Simulation summary

DD-RSH-CAM predicts that interstitial F (F_i) in bixbyite La2O3 (remark: the guest may have taken a host atom's site) has a closest fluorine–lanthanum distance, charge state +1 of 2.50 angstrom.
rev-vdW-DF2 predicts that SiH3N(CH3)2 adsorbed on Co/Si-terminated CoSi2(110) (remark: an adsorbed state has a lower form, perhaps behind a barrier) has a ΔZPE_ads of 0.06 eV, a net adsorbate charge (Bader partitioning of the electron density) of 0.06 e, an adsorption-induced work function change at a coverage of one adsorbate per 1.21 nm² of -0.84 eV and a harmonic ν_max of the adsorbate of 3010 1/cm.
r2SCAN predicts that a Ti monovacancy (V_Ti) in rutile TiO2 (P42/mnm, No. 136) (N↑ − N↓ equivalent to 1 μB at q = -1 and 0 μB at q = -2, higher-lying local minimum at q = -2) (remark: one charge is never the lowest (negative U); depends on the cell's size; from an extrapolated curve; such barriers missed their lab check, and real ones can be far lower) has an electron capture barrier from Marcus theory (initial charge state -1) of 0.00 eV.
rev-vdW-DF2 on r2SCAN+rVV10 geometries predicts that one CO molecule in amorphous GeSe2 (at one cell's lowest site, centred 3.63 Å from the nearest atom of the undisturbed glass, closest contact C to Se 3.45 Å) (remark: not checked against measurements; a learned potential made the glass) has an incorporation energy relative to the isolated gas species (negative if bound) of -0.27 eV.
r2SCAN+rVV10 gives the reaction Nb-O + HBr → Nb-Br + H-O of one molecule with one Nb-O bond in Nb2O5 (amorphous) (product side, one reacting bond of 3.39 Å picked for a low-energy TS, attacked Nb centre bearing 5 O, departing O bearing 2 Nb at 113° and 134° to the reacting bond) (remark: a learned potential made the glass; other bonds change too; the molecule falls apart with no barrier; the attacked bond doesn't fully break) a net Bader charge of the niobium atom under attack of 2.73 e, a Bader charge of the leaving oxygen of -1.27 e, a Bader charge on the Br atom of the molecule of -0.58 e and a Bader charge on the transferred H atom of 0.66 e.
r2SCAN on HSE06 geometries predicts that the B-N pair (B_Si–N_O) in sinoite (Si2N2O) (charge +1, spin 1/2, about C1 symmetry, nucleus: Si with 4 N at 1.66 to 1.77 Å, 1.75 Å from the atom with the most spin) has an atomic spin population (Voronoi partitioning) of 0.000 electrons.
PBEsol predicts that the band of the symmetric N-C stretch of CH2 bonded to C and N (mixed with the N-Si stretch of SiH2 bonded to N and O; rock of CH3 bonded to C; the lower in wavenumber of 2 such; one mode per cell) at the reacting site before the step O-H* + O-SiH2(NEt2)* → (O)2SiH2* + HNEt2 (earlier: SiH2(NEt2)2 binds at O-H and loses NEt2 as HNEt2) on amorphous InGaZnO4 surface with 6.9 OH groups per nm² (supercell cross-section 1.2 nm²) (remark: such values missed their lab check in r2SCAN+rVV10; one small patch, and a learned potential made the glass) has a harm. freq. of 645 1/cm.
ωB97M-V//r2SCAN+rVV10 predicts that the reaction Sn(CH3COO)3* + F* + CH3COOH(g) → Sn(CH3COO)4* + HF(g) at a top Sn atom (originally bonded to 6 F) on SnF4 surface with (001) orientation (1.65 nm^2 surface supercell) (remark: not checked against measurements) has a ligand-uptake reaction energy of -0.18 eV.
r2SCAN predicts that interstitial N in PtAl2 (Fm-3m) (under 1 bar each of NH3 and H2, if no compound forms) (remark: not checked against measurements; the lowest interstitial has a host atom off its site, which may take a high barrier to reach; in the undisturbed crystal it would dissolve less, bind to vacancies much more strongly and perhaps move faster) has a common logarithm of the equilibrium N-to-host atom ratio in solid solution at 100 °C of -11.3, a common logarithm of the equilibrium N-to-host atom ratio in solid solution at 400 °C of -5.4 and a common logarithm of the equilibrium N-to-host atom ratio in solid solution at 800 °C of -2.3.
optB88-vdW//rev-vdW-DF2 gives atomic Si adsorbed on Si-terminated tetragonal WSi2(112) precovered with 12.9 O per nm² (cell cross-section 1.24 nm^2) (remark: the same calculation in rev-vdW-DF2 missed its lab check on clean surfaces; the surface itself rearranges; the layer rearranges into a higher form than its reference, and a lower one may exist; may include a further rebuilding of the surface) a formation energy ΔE_f with respect to gaseous SiH4 and H2 of 1.04 eV and a ΔE_ads relative to the clean surface (positive = weaker adsorption) of 1.03 eV.
PBE0-D3(BJ)/SMD//B3LYP-D4 predicts that the aqueous cleavage of the Si-C bond of Si(OH)-CH2 at a corner of the cage Si4(CH2)6, whose other corners bear H (a cluster model of SiC) by acid hydrolysis with H3O⁺ (dissociative mechanism, 3 additional explicit waters, etchant concentration 1 mol/L) (remark: this method missed its lab check; no saddle was found, so a constrained structure stands in for it; probably too high, as the hydronium must stay beside the bond) has a ΔG‡(TS2) with respect to the separated reactants for Si–O bond formation at 25 °C of 77.7 kJ mol⁻¹.
harmonic transition-state theory on rev-vdW-DF2 predicts that AlHBr* → AlH* + Br* on D0₂₃-ZrAl3(110), Al-terminated (remark: this method missed its lab check on barriers) has a log10 k_f(200 °C) in s⁻¹ of 11.5, a log10 k_f(300 °C) in s⁻¹ of 11.8, a log10 k_f(400 °C) in s⁻¹ of 12.0 and a log10 k_b (s⁻¹ per site, unit coverages) at 300 °C of 10.6.